Computed values

* AuBi (space group Cmcm): r²SCAN density 13.86 g/cm³, energy above competing phases 12 meV/atom, cohesive energy 2.85 eV/atom, states at Fermi level 0.42 per eV per atom
* Ni$_7$AlP (space group Pmmm): r²SCAN density 7.83 g/cm³, cohesive energy 4.75 eV/atom, states at Fermi level 0.727 per eV per atom
* MgWSiN$_4$ (space group I$\bar{4}$): r²SCAN density 5.18 g/cm³, energy above competing phases 180 meV/atom, cohesive energy 5.65 eV/atom
* Ti2NbTc3 (space group Cmmm): r²SCAN density 8.78 g/cm³, energy above competing phases 3 meV/atom, cohesive energy 6.28 eV/atom, states at Fermi level 0.75 per eV per atom
* Ni8IrAl8Si2 (space group R-3m): r²SCAN density 6.68 g/cm³, energy above competing phases 25 meV/atom, cohesive energy 4.99 eV/atom, states at Fermi level 0.27 per eV per atom
* YSbTe (space group P4/nmm): r²SCAN density 6.61 g/cm³, energy above competing phases -36 meV/atom, cohesive energy 4.27 eV/atom, states at Fermi level 0.16 per eV per atom
* alpha-BaCu$_2$Se$_2$: r²SCAN density 6.47 g/cm³, energy above competing phases 1 meV/atom, cohesive energy 4.03 eV/atom
* Bi$_2$O$_5$ (space group C2/c), NSP calculation: r²SCAN+U density 8.77 g/cm³, states at Fermi level 0.039 per eV per atom
* Cd7S6Cl2 (space group P-4m2): r²SCAN+rVV10 density 4.56 g/cm³, energy above competing phases 25 meV/atom, cohesive energy 2.92 eV/atom
* CdMn$_2$FeTe$_4$ (space group I$\bar{4}$2m): r²SCAN+rVV10 density 5.29 g/cm³, energy above competing phases 68 meV/atom, cohesive energy 3.27 eV/atom
* LuScAl$_{19}$B$_{42}$ (space group Pm): r²SCAN density 3.61 g/cm³, cohesive energy 5.46 eV/atom, states at Fermi level 0.134 per eV per atom
* Zn$_5$OS$_4$ (space group I$\bar{4}$): r²SCAN density 4.41 g/cm³, energy above competing phases 59 meV/atom, cohesive energy 3.26 eV/atom
* Cs$_4$B$_5$C$_{25}$ (space group Amm2): r²SCAN density 2.90 g/cm³, energy above competing phases 15 meV/atom, cohesive energy 6.73 eV/atom, states at Fermi level 0.06 per eV per atom
* LaAs$_2$ (lanthanum diarsenide) (space group P2$_1$/c): r²SCAN+rVV10 density 6.36 g/cm³, energy above competing phases -30 meV/atom, cohesive energy 4.70 eV/atom [measured: LaAs2 (high-temperature LaAs2 type (above 750 C), C2/c): density = 6.389 g/cm³ (B2/b setting, gamma = 135.16 deg, X-ray diffraction)]
* Ba$_2$NdN$_2$ (space group P$\bar{3}$m1): r²SCAN+rVV10 density 5.66 g/cm³, energy above competing phases 38 meV/atom, states at Fermi level 0.40 per eV per atom
* Li4Cu2SbAsS8 (space group Cm): r²SCAN density 3.19 g/cm³, energy above competing phases 96 meV/atom, cohesive energy 3.36 eV/atom
* InAl3N4 (space group Cm): r²SCAN density 4.51 g/cm³, energy above competing phases 86 meV/atom, cohesive energy 5.21 eV/atom
* Ca2Eu(BO3)2 (space group C2/c): r²SCAN density 4.33 g/cm³, energy above competing phases 8 meV/atom, cohesive energy 6.36 eV/atom
* Rb$_2$Ba$_4$Sr$_2$Ti$_7$O$_{20}$Cl$_2$ (space group Fmm2): r²SCAN+rVV10 density 5.22 g/cm³, energy above competing phases 65 meV/atom, cohesive energy 6.23 eV/atom
* MoNi$_{20}$Zn$_2$B$_6$ (space group F$\bar{4}$3m): r²SCAN density 8.64 g/cm³, energy above competing phases 3 meV/atom, cohesive energy 5.04 eV/atom, states at Fermi level 0.53 per eV per atom
* KYPt$_2$ (space group P4/mmm): r²SCAN density 9.08 g/cm³, cohesive energy 4.81 eV/atom, states at Fermi level 0.18 per eV per atom
* NaMg$_7$Zn$_{15}$GaN$_{16}$ (space group P3m1): r²SCANh density 5.57 g/cm³
* Cd2Hf5N4 (space group P63/mmc): r²SCAN density 12.40 g/cm³, energy above competing phases 33 meV/atom, cohesive energy 6.22 eV/atom, states at Fermi level 0.27 per eV per atom
* Sc$_2$W$_3$O$_{12}$ (scandium tungstate) (space group Ia$\bar{3}$d): r²SCAN density 4.83 g/cm³, energy above competing phases 55 meV/atom, cohesive energy 6.62 eV/atom [measured: Sc2W3O12 (Pbcn): density = 4.49 g/cm³]